1. alpha-quartz silica, O<sub>i</sub>, charge -2: DFT-r2SCAN net Bader charge of one oxygen atom located 0.0 Å from the centre of the defect -1.60 e, q<sub>Bader</sub>(Si) averaged over 2 atoms 1.7 Å from the defect center 3.22 e, net Bader charge of one oxygen atom located 2.3 Å from the centre of the defect -1.60 e, net Bader charge of one oxygen atom located 2.4 Å from the centre of the defect -1.60 e, q<sub>Bader</sub>(O) averaged over 2 atoms 2.5 Å from the defect center -1.60 e, net Bader charge of one oxygen atom located 2.8 Å from the centre of the defect -1.61 e
2. N on O's site in amorphous In-Ga-Zn oxide (In:Ga:Zn = 10:1:1), at an O site originally bonded to Ga at 1.84 Å, Ga at 1.86 Å, Zn at 1.94 Å: DFT-r2SCAN (remark: a learned potential made the glass; not checked against measurements, and a related check on crystals missed; a single hole may be bound too weakly; one site in one model; includes a lasting rearrangement of the glass) effective U of the defect 0.39 eV
3. amorphous Ga-Zn-O with Ga:Zn = 1:5, H atom (of a hydroxyl; nearest O at 0.985 and 1.79 Å; its O has Ga at 1.92 Å (which has 4 O), Zn at 2.01 Å (4 O)) at interstitial H (charge -1; as a hydroxyl; nearest metals Ga at 2.4 Å, Zn at 2.5 Å, Zn at 2.5 Å, Zn at 2.6 Å and Zn at 3.0 Å): HSE06 on r2SCAN geometries (remark: such values missed their lab check, which had only other elements; a learned potential made the glass; it may ionize in a larger cell; metals trap two of the electrons, and in HSE06 such forms are almost never as stable as charge +1; includes a lasting rearrangement of the glass) quadrupolar coupling C_Q(²H) 0.231 MHz, quadrupole asymmetry parameter η 0.03
4. bare Ru(0001) slab, Hf(NO3)4 adsorbed on a full inhibitor layer of acetic acid (bound by AcOH → C2H3O2* + ½ H2; 7.6 per nm²), less one molecule per cell,, 1.57 nm² cell, gas at 10 Pa: transition-state theory on optB88-vdW//r2SCAN+rVV10 (remark: not checked against measurements; the adsorbed precursor has a lower state, perhaps behind a barrier; the adsorbed precursor is ionized, so this holds only at about one per cell; with estimated vibrations) log10 of the equilibrium fractional coverage by the intact molecule at 250 °C, ignoring reactions -4.9
5. gaseous CF3CH2, name: 2,2,2-trifluoroethyl radical: PBE0-D3(BJ)//ωB97X-D3(BJ) (remark: not checked against measurements) VIE 10.82 eV, adiabatic ionization energy (rearranged cation) 8.95 eV, EA_v 0.86 eV, vertical electron detachment energy of the anion 1.93 eV
6. step in which adsorbed CH<sub>3</sub>NCH<sub>2</sub> and adsorbed O react to give adsorbed CH<sub>3</sub>NCH and adsorbed OH on W(110): harmonic transition-state theory on optB88-vdW//rev-vdW-DF2 (remark: the same calculation in rev-vdW-DF2 missed its lab check on barriers) log10 of the forward rate constant in site⁻¹ s⁻¹ at 200 °C and unit coverages -3.3, log10 of the forward rate constant in site⁻¹ s⁻¹ at 300 °C and unit coverages -0.4, log10 of the forward rate constant in site⁻¹ s⁻¹ at 400 °C and unit coverages 1.6, log10 of the backward rate constant in site⁻¹ s⁻¹ at 300 °C and unit coverages 4.7
7. zirconium–mercury neutral-atom pair in isolation, lowest electronic state found, positive if the Hg end is positive: scalar-relativistic r2SCAN net electric dipole at a pair distance of 0.8 Å -5.27 D, net electric dipole at a pair distance of 0.9 Å -5.28 D, net electric dipole at a pair distance of 1 Å -4.24 D, net electric dipole at a pair distance of 1.1 Å -4.67 D, net electric dipole at a pair distance of 1.2 Å -5.13 D, net electric dipole at a pair distance of 1.3 Å -5.51 D
8. amorphous Al2O3 on monolayer MoS2, O dangling bond (backed by one Al) (charge +1; 0.2 Å into the amorphous Al2O3 from the interface; nearest its centre are O at 0.0 Å, S at 1.5 Å and Al at 1.9 Å) in a stack: PBEsol on HSE06+D3(BJ) geometries (remark: atoms' shifts narrowly missed their lab check; one small model of the interface; atoms move off their sites) initial-state S 2p XPS shift produced by the defect at a single atomic site 3.3 Å from its center 0.30 eV, initial-state S 2p XPS shift produced by the defect at a single atomic site 3.4 Å from its center 0.44 eV, initial-state O 1s XPS shift produced by the defect at a single atomic site 3.4 Å from its center 0.21 eV, initial-state Mo 3d XPS shift produced by the defect at a single atomic site 3.4 Å from its center 0.31 eV, initial-state S 2p XPS shift produced by the defect at a single atomic site 3.5 Å from its center 0.23 eV, initial-state Al 2p XPS shift produced by the defect at a single atomic site 3.5 Å from its center 0.22 eV
9. amorphous phase of In-Ga-Zn-O with 2:2:1 cation stoichiometry, In atom (with a share of the trapped electrons; neighbours O at 2.20, 2.21, 2.24 and 2.25 Å; nearest metal In at 2.85 Å; 3.6 Å from the defect) at interstitial H (charge -1; as a hydroxyl; nearest metals Ga at 2.4 Å, In at 2.6 Å, In at 2.6 Å, In at 2.6 Å and In at 2.9 Å): LAK on r2SCAN geometries (remark: such values missed their lab check, which had only other elements; a learned potential made the glass; it may ionize in a larger cell; metals trap two of the electrons, and in HSE06 such forms are almost never as stable as charge +1) quadrupole coupling constant C_Q of ¹¹⁵In -271 MHz, quadrupole asymmetry parameter η 0.60
10. Cl occupying W sites at the coincidence-lattice interface of tetragonal WSi<sub>2</sub>(110) against Ti-terminated TiN(111), one solute atom per 0.71 nm², matched at 4:9 surface cells, rotated by 0.2°, TiN strained by 1.2% and 0.4%: DFT-PBEsol (remark: not checked against measurements; an idealized interface, with no sites tried inside the TiN) lowest segregation energy, referenced to a substitutional site in bulk WSi<sub>2</sub> (negative values favour segregation) -3.19 eV
11. hydroxylated monoclinic HfO2(-111), with 2.3 terminal OH and 2.3 bridging OH per nm², band of the antisymmetric C-H stretch of CH3 bonded to Si (6 modes per cell) at the reacting site after the step O-H* + SiMe3(NMe2) → O-SiMe3* + HNMe2, 1.3 nm² cell: r2SCAN+rVV10 (remark: the product may have lower forms) bond length averaged over the stretching bonds 1.096 Å, Cartesian interatomic force constant along the bond 29.8 eV/Å²
12. reduced-density amorphous InGaZnO<sub>4</sub> (ρ = 5.53 g cm⁻³), O atom (bonded to 1 In, 1 Ga and 2 Zn; 3.59 Å from the defect) at an O vacancy holding one H (charge +1; as H on metal; the missing O was bonded to 2 In and 1 Ga; nearest metals In at 2.1 Å, In at 2.2 Å, Ga at 2.9 Å, Zn at 3.8 Å and Zn at 4.1 Å): LAK on r2SCAN geometries (remark: such values missed their lab check; a learned potential made the glass) ¹⁷O quadrupolar coupling constant C_Q -2.74 MHz
13. a-Al<sub>2</sub>O<sub>3</sub>, one H2 molecule, at one cell's lowest site, centred 2.56 Å from the nearest atom of the undisturbed glass, closest contact H to O 2.28 Å: rev-vdW-DF2 on r2SCAN+rVV10 geometries (remark: not checked against measurements; a learned potential made the glass) solution energy (relative to the free gas, negative if bound) 0.15 eV
14. HfO<sub>2</sub>:In,Nb (3.12 and 3.12 cat%, respectively) in the monoclinic P21/c phase, stress-free, one quasi-random Hf30InNbO64 cell: HSE06 on r2SCAN+rVV10 geometries (remark: not checked against measurements) relative energy (polar Pca2_1 phase = 0) -66.0 meV per formula unit
15. bare TiN(100), reaction Ru(dmbd)(CO)3 → Ru(dmbd)(CO)2* + CO* (Ru(dmbd)(CO)3 = tricarbonyl(2,3-dimethylbutadiene)ruthenium) at a full inhibitor layer of 3-hexyne (bound by hexyne → C6H9* + ½ H2; 2.8 per nm²), 1.78 nm² cell: r2SCAN+rVV10 (remark: an unconfirmed saddle) d(Ru–C) of the reacting pair at the TS 2.09 Å, d(C–Ti) of the reacting pair at the TS 2.49 Å
16. amorphous phase of In-Ga-Zn-O with 1:1:2 cation stoichiometry, O atom (bonded to 2 In and 2 Zn; 2.96 Å from the defect) at an O vacancy holding one H (charge -1; as H on metal; the missing O was bonded to 1 In and 2 Zn; nearest metals Zn at 1.9 Å, Zn at 2.3 Å, Zn at 2.9 Å, In at 2.9 Å and Zn at 3.3 Å): DFT-r2SCAN (remark: such values missed their lab check; a learned potential made the glass; it may ionize in a larger cell; metals trap two of the electrons, and in HSE06 such forms are almost never as stable as charge +1; includes a lasting rearrangement of the glass) ¹⁷O quadrupolar coupling constant C_Q 2.29 MHz, quadrupole asymmetry parameter η 0.80
17. amorphous Ga2O3, Ga atom (bonded to 5 O at 1.92 to 2.05 Å), defect-free, quenched sample 4: DFT-r2SCAN (remark: such values missed their lab check; a learned potential made the glass; the sign means little, as η is near 1) ⁷¹Ga quadrupole coupling constant (C_Q) -19.4 MHz, quadrupole asymmetry parameter η 0.95
18. Σ61 (954)[-111] symmetric tilt grain boundary in bcc Ta: DFT-r2SCAN (remark: this method missed its lab check; may depend on the cell's size) grain-boundary energy γ<sub>GB</sub> 0.803 J/m2, excess volume per unit area 0.05 Å
19. surface Si vacancy on Si-terminated TaSi<sub>2</sub>(10-10) (C40 structure), top atoms shifted to the lowest form found in the cut's own cell: DFT-r2SCAN (remark: not checked against measurements; a lower form of the defect may exist; this form of the face wouldn't be stable in equilibrium) jump attempt frequency along [010] in Vineyard's harmonic transition state theory 20 THz, magnitude of the imaginary frequency at the saddle point, along [010] 3.8 THz
20. reaction MoH2(Cp)* → MoH2* + (Cp)* on Si-terminated tetragonal MoSi2(112): RPBE//rev-vdW-DF2 (remark: a much lower path may exist; the saddle is mainly another motion than the bond's breaking) energy barrier for the surface reaction from the adsorbed initial state 1.69 eV
21. cluster of 3 Co atoms on adsorbate-free tetragonal W<sub>2</sub>N(001) isostructural with β-Mo<sub>2</sub>N, lowest form found, including any reaction with the surface: DFT-PBEsol (remark: it reacts with the surface, and a lower structure may well be missing; its magnetic state differs between methods; the surface is metastable, as it has a lower form) d<sub>min</sub>(Co-Co) in the cluster 2.58 Å, shortest bond length to surface N 1.81 Å, net Bader charge of the cluster -0.78 e, Hirshfeld net spin population N↑ − N↓ of the cluster 0.8 Bohr magnetons, binding energy of the cluster to the surface, relative to the free cluster in the same frozen geometry (positive if bound) 14.04 eV
22. amorphous In-Ga-O with In:Ga = 1:5, O atom (neighbours Ga at 1.84 Å (which has 3 O), Ga at 1.89 Å (4 O), Ga at 1.99 Å (5 O); 2.83 Å from the defect) at an O vacancy (charge +1; the missing O was bonded to 3 Ga; nearest metals Ga at 1.8 Å, Ga at 1.8 Å, Ga at 2.0 Å, Ga at 3.3 Å and Ga at 3.5 Å): LAK on r2SCAN geometries (remark: a learned potential made the glass; this form is never the stable one in HSE06) N<sub>s</sub>↑ − N<sub>s</sub>↓ in the atom's PAW sphere 0.006 electrons, α minus β p-electron population in the atom's PAW sphere 0.051 electrons
23. gaseous TaF(OH)⁺, triplet, cation of: fluoro(hydroxo)tantalum: B2GP-PLYP-D3(BJ)//ωB97X-D3(BJ) (remark: the singlet is spin-contaminated, so the true gap is probably about twice this) singlet–triplet splitting ΔE<sub>ST</sub> (singlet minus triplet, no ZPE) 0.16 eV
24. third transition state in the aqueous cleavage of the Si-N bond of SiF3-NHSiH3 (a cluster model of silicon nitride) by water (helped by F⁻), 3 further explicit waters, etchant at 1 mol/L, associative path; at this point: 2 H transfers: B3LYP-D4/C-PCM distance between the central Si and the leaving N 1.886 Å, imaginary frequency magnitude 1089 cm-1
25. N-doped Pca2₁ HfO<sub>2</sub> with N substituting on 3.12% of the anion sublattice and compensating O vacancies on 1.56% of O sites, (001) film at +2% biaxial strain, Hf32O61N2 cell, single domain, axis 1 the long one and 3 along the polarization as counted from fluorite: r2SCAN+rVV10 (remark: not checked against measurements) piezoelectric coefficient e<sub>33</sub> -1.70 C/m2, piezoelectric coefficient e<sub>31</sub> -2.53 C/m2, piezoelectric coefficient e<sub>32</sub> -1.55 C/m2, piezoelectric coefficient e<sub>15</sub> -0.47 C/m2, piezoelectric coefficient e<sub>24</sub> 0.45 C/m2
26. tetragonal (P42/nmc) HfO2 with Eu on 12.5% of the cation sites and compensating vacancies on 3.12% of the O sites, stress-free, one quasi-random Hf28Eu4O62 cell: DFT-r2SCAN (remark: the same calculation in r2SCAN+rVV10 missed its lab check; the tetragonal cell is distorted, and is tetragonal only on average) direction-averaged clamped-strain static permittivity 30.6, lowest principal clamped static permittivity ε^S 27.8, intermediate principal low-frequency dielectric constant at constant strain, ionic plus electronic 28.8, greatest principal value of the static relative permittivity tensor at zero strain change 35.3
27. isolated slab of 4 cation layers cleaved from bulk brookite TiO<sub>2</sub> parallel to (111), indexed on a 9.2 × 5.4 × 5.1 Å cell, bare: r2SCAN+rVV10 (remark: not checked against measurements) average cation Bader charge in cation layer 1 from the surface (averaged over both surfaces) 2.29 e, average cation Bader charge in cation layer 2 from the surface (averaged over both surfaces) 2.34 e
28. adsorbed cyclo-C(CH<sub>2</sub>CH<sub>3</sub>)CH<sub>2</sub>CH<sub>2</sub>CHCHCH on the (111) surface of molybdenum: rev-vdW-DF2 shortest C–Mo bond length between adsorbate and surface 2.24 Å, shortest H–Mo bond length between adsorbate and surface 2.07 Å, maximum C-C bond length within the adsorbate 1.53 Å, intra-adsorbate C–H bond length 1.16 Å
29. AlN(10-10) with 1 ML NH<sub>2</sub> atop surface Al and 1 ML H atop surface N (one per site), band of the antisymmetric N-H stretch of weakly hydrogen-bonded NH2 bonded to Al (6 modes per cell), 0.9 nm² cell: r2SCAN+rVV10 harmonic band position averaged over modes with intensities as weights 3553 cm-1, harmonic freq. (deuterated, H → D) 2611 cm-1
30. Si(001)-(2×1) with all other surface sites capped by H, reaction Si2H5* → SiH* + SiH4(g) (elimination from an adsorbed fragment; the group's SiH3 leaves with one of its own H atoms) at the two atoms of one dimer (Ge-Si2H5 and Ge-H), 2.36 nm² cell: transition-state theory on HSE06-D3(BJ)//r2SCAN+rVV10 (remark: not checked against measurements; the products lie above the transition state) base-10 logarithm of the rate constant (s⁻¹) at 400 °C, with the start of the path as the reference state -0.2, base-10 logarithm of the rate constant (s⁻¹) at 600 °C, with the start of the path as the reference state 3.0, base-10 logarithm of the rate constant (s⁻¹) at 800 °C, with the start of the path as the reference state 5.0, base-10 logarithm of the rate constant (s⁻¹) at 1000 °C, with the start of the path as the reference state 6.4
31. 3C-silicon carbide (space group F-43m), Fe<sub>C</sub>, charge +2, 2 unpaired electrons, Fe relaxed off the site, like an interstitial beside a vacancy, no free-carrier scattering: PBEsol (partly with r2SCAN force constants) + T-matrix and Boltzmann transport (remark: the same calculation in r2SCAN missed its lab check on dopants that give free carriers; the defect's scattering is probably a little low; leaves out scattering by the defect's spin or reorientation; may not be converged in the phonon mesh; from a small supercell, whose images affect the defect strongly; rough, as it relaxed to another structure than r2SCAN's; that move may be an artifact of one k-point; rough, as its distortion may be an artifact of one k-point; sensitive to a small gap between the defect's levels) critical defect concentration for a 10% drop in κ<sub>L</sub> at 300 K 1.8e+18 per cm³, critical defect concentration for a 50% drop in κ<sub>L</sub> at 300 K 2.8e+19 per cm³
32. HZO (space group P2<sub>1</sub>), W<sub>Zr</sub>, an ordered alloy: DFT-HSE06 (remark: spin-orbit coupling matters here, and is left out; less sure for a partly filled d or f shell; the host's gap may be too narrow) E(1−/3−) - E<sub>VBM</sub> 5.11 eV, E<sub>CBM</sub> - E(1−/3−) 0.64 eV